PBEsol ΔSCF on r2SCAN+rVV10 geometries run on α-cristobalite SiO₂(101) surface with 4.9 single silanol groups per nm², O atom (in Cl2HHfO2; bonded to O and Hf; accepting an H bond from O) of the adsorbed product of the step O-HfCl3* + H2O2 → O-HfCl2(OOH)* + HCl (earlier: HfCl4 binds at O-H and loses Cl as HCl), adsorbed at an areal density of 0.61/nm² (remark: its lab check passed, but had no case like this; the product may have lower forms; less sure, as electrons probably drifted into a level that the hole pulls down) finished: O 1s core-electron binding energy (CEBE) from the adsorbate-free substrate's vacuum level on a scale anchored to one measured line = 539.25 eV, binding energy offset of the oxygen 1s photoemission peak from the substrate's own peak = 1.31 eV
r2SCAN ΔSCF on r2SCAN+rVV10 geometries run on amorphous Al2O3 with 7.2 OH per nm², O atom (bonded to O and Al of the surface) of reacted atomic O (turned into HO2 (with OH from the slab, on Al)), coverage 0.90 per nm² (remark: one small patch, and a learned potential made the glass; the surface is metastable, as it has a lower form; other products may be lower; less sure, as electrons probably drifted into a level that the hole pulls down) finished: O 1s core-electron binding energy (CEBE) from the adsorbate-free substrate's vacuum level on a scale anchored to one measured line = 537.33 eV, binding energy offset of the oxygen 1s photoemission peak from the substrate's own peak = 1.30 eV, final-state (screening) contribution to the O 1s binding energy shift from the substrate line = 0.62 eV
r2SCAN ΔSCF on r2SCAN+rVV10 geometries run on amorphous HfO₂ surface at a coverage of 6.7 F atoms per nm², O atom (in ClMoO2; bonded to Mo, and to Hf of the surface; one of 2 alike) of reacted MoO2Cl2 (split into ClMoO2 (on Hf and O) and Cl (on Hf)), adsorbed at an areal density of 0.84/nm² (remark: its lab check passed, but had no case like this; one small patch, and a learned potential made the glass; the surface is metastable, as it has a lower form; other products may be lower) finished: O 1s core-electron binding energy (CEBE) from the adsorbate-free substrate's vacuum level on a scale anchored to one measured line = 537.11 eV, binding energy offset of the oxygen 1s photoemission peak from the substrate's own peak = 1.48 eV, O 1s CLS in the initial-state approximation, relative to the substrate peak = 1.65 eV, final-state (screening) contribution to the O 1s binding energy shift from the substrate line = -0.17 eV
PBEsol ΔSCF on r2SCAN geometries run on (001)-oriented monoclinic HfO₂ between two (111)-oriented TiN electrodes, O atom (bonded to 1 Hf at 2.06 Å and 3 Ti at 2.12 to 2.19 Å; 1.2 Å outside the electrode's outer plane) in a stack (remark: atoms' shifts narrowly missed their lab check; one small model of the interface; the oxide's binding energies are probably too high) finished: O 1s CEBE (zero at E_F, scale calibrated to one measured line) = 531.36 eV
PBEsol ΔSCF on r2SCAN+rVV10 geometries run on pristine monoclinic ZrO₂(1̄11), surface O atom (bonded to 3 Zr, and to Hf of the adsorbate; 0.4 Å below the adsorbate-free surface's top heavy atom) beside intact adsorbed Hf(NEtMe)4, adsorbed at an areal density of 0.75/nm² (remark: its lab check passed, but had no case like this) finished: O 1s core-electron binding energy (CEBE) from the adsorbate-free substrate's vacuum level on a scale anchored to one measured line = 535.12 eV, binding energy offset of the oxygen 1s photoemission peak from the substrate's own peak = -0.22 eV
HSE06 ΔSCF on r2SCAN+rVV10 geometries run on a-InGaZnO₄ (6.9 OH/nm²), O atom (bonded to H and C; donating an H bond to O) of intact adsorbed hexafluoroacetylacetone (enol), adsorbed at an areal density of 0.86/nm² (remark: its lab check passed, but had no case like this; one small patch, and a learned potential made the glass; the surface is metastable, as it has a lower form; at best metastable, as a reacted form is lower; a bond of the surface opens) finished: O 1s core-electron binding energy (CEBE) from the adsorbate-free substrate's vacuum level on a scale anchored to one measured line = 537.93 eV, binding energy offset of the oxygen 1s photoemission peak from the substrate's own peak = 3.40 eV
HSE06 ΔSCF on r2SCAN+rVV10 geometries run on Si(100)-p(2×2) (clean, buckled dimers), O atom (in C5H7O; bonded to C, and to Si of the surface) of reacted acetylacetone (enol) (split into C5H7O (on Si) and OH (on Si)), adsorbed at an areal density of 0.85/nm² (remark: other products may be lower; less sure, as electrons probably drifted into a level that the hole pulls down) finished: O 1s core-electron binding energy (CEBE) from the adsorbate-free substrate's vacuum level on a scale anchored to one measured line = 537.86 eV
PBEsol ΔSCF on r2SCAN+rVV10 geometries run on Ru(0001) (clean surface), O atom (in CO; bonded to C; one of 2 alike) of reacted Cr(CO)6 (split into C4CrO4 (on Ru) and 2 × CO (on Ru)), adsorbed at an areal density of 0.99/nm² (remark: its lab check passed, but had no case like this; other products may be lower) finished: oxygen 1s electron binding energy below the Fermi level after calibration against a single experimental peak = 530.37 eV
RPBE ΔSCF on r2SCAN+rVV10 geometries run on O-covered Mo(110) (0.50 ML, threefold sites, 2×1), O atom (bonded to H and C, and to 2 Mo of the surface) of intact adsorbed BuOH, adsorbed at an areal density of 0.89/nm² (remark: its lab check passed, but had no case like this) finished: oxygen 1s electron binding energy below the Fermi level after calibration against a single experimental peak = 533.59 eV
PBEsol ΔSCF on r2SCAN+rVV10 geometries run on hydroxylated wurtzite ZnO(0001), with 5.6 bridging OH per nm², surface O atom (bonded to 4 Zn; 1.7 Å below the surface's top heavy atom; one of 6 alike) (remark: the slab has an unscreened polarization field) finished: binding energy E_b of the oxygen 1s level with respect to the vacuum level on a scale anchored to one measured peak = 533.51 eV